Simulation summary

crystal	symmetry	method	result
hexagonal Li1 S3 Sb1 Sr4	P6_3/mmc, hexagonal	hybrid DFT (HSE06)	calculated band gap 1.31 eV
orthorhombic NKN	Amm2, orthorhombic	hybrid DFT (HSE06)	calculated least direct gap 3.86 eV